PBEsol ΔSCF on r2SCAN+rVV10 geometries gives a Br atom (bonded to H, and to Si of the surface) of intact adsorbed HBr on bare β-Si3N4(10-10) (coverage 0.76 per nm²) (remark: not checked against measurements; at best metastable, as a reacted form is lower; less sure, as electrons probably drifted into a level that the hole pulls down) a core-level Br 3d5/2 binding-energy shift (relative to Br bonded to H in gaseous HBr) of 0.46 eV.
ωB97X-D3(BJ) predicts that gas-phase NH3 activation by Mo(CH2CHCHCH2)2 through oxidative addition to yield MoH(CH2CHCHCH2)2(NH2) has a reaction entropy at 298 K and 1 bar of -178.1 J/(mol K) and a zero-point contribution to the reaction enthalpy of 12.5 kJ/mol.
harmonic transition-state theory on r2SCAN+rVV10//rev-vdW-DF2 gives Ru(acac)* → Ru(CH3C(O)CHC(CH2)O)* + H* on Ru(10-11) (acac: acetylacetonate) (remark: the same calculation in rev-vdW-DF2 missed its lab check on barriers; close to its periodic image, so may depend on the cell's size) a log10 of the forward rate constant in s⁻¹ (200 °C) of 12.6, a log10 of the forward rate constant in s⁻¹ (300 °C) of 12.7 and a log10 of the forward rate constant in s⁻¹ (400 °C) of 12.7.
r2SCAN with a full core hole gives an O atom (of a hydroxyl; neighbours Zn at 1.89 Å (which has 4 O), Zn at 1.89 Å (4 O); H at 0.992 Å; 0.99 Å from the defect) at interstitial H (charge +1; as a hydroxyl; nearest metals Zn at 2.3 Å, Ga at 2.4 Å, Zn at 2.5 Å, Ga at 2.7 Å and Ga at 3.2 Å) in amorphous gallium-zinc oxide (2:1 Ga:Zn) (remark: such values missed their lab check; a learned potential made the glass; includes a lasting rearrangement of the glass) a shift of the onset of the O K-edge absorption (relative to the same atom without the defect) of 0.80 eV and a shift of the centroid of the O K-edge absorption (relative to the same atom without the defect) of 0.95 eV.
HSE gives near-interface H interstitial in HfO2/Ge(001) (1.4 Å into the amorphous HfO2 from interface 2, the lower (001) face of Ge against HfO2, bonded to 1 O at charge +1, bonded to 2 Hf at charge -1) (remark: one site in one model; its depth differs with its charge) a net spin moment (charge state -1) of 0.00 μB, a length of the H atom's shortest bond, to Hf (charge state -1) of 1.995 Å and an intrinsic atomic orbital (IAO) charge of the H atom (charge state -1) of -0.34 e.
optB88-vdW on rev-vdW-DF2 geometries gives an ordered monolayer of the thiol C8H18S (R-SH → RS* + ½ H2, R = octyl) on bare Cu(110) (4.46 molecules per nm², 2 per cell) (remark: not checked against measurements; noisy by about 0.05 eV) a work function of the uncoated surface of 4.74 eV.
CCSD(T)//ωB97X-D3(BJ) gives BHCl2 + AlH3 → BH2Cl + AlH2Cl (gas-phase ligand exchange) (remark: not checked against measurements) a reaction enthalpy at 298 K of -76.4 kJ/mol.
DD-RSH-CAM predicts that yttrium on the titanium site in rutile titanium dioxide (remark: this method missed its lab check) has a transition level above valence band (+1/-1) of 0.93 eV and a transition level below conduction band (+1/-1) of 3.18 eV.